Calculated properties

Task: estimate the HSE06 result for BaCa2Ag (P4/mmm, No. 123).
Answer: theoretical band gap 0.00 eV